{"formula": "WReS2Se2", "sg": "P-6m2", "case": "at 6 GPa", "xc": "LDA", "atomic volume [Å³/atom]": 17}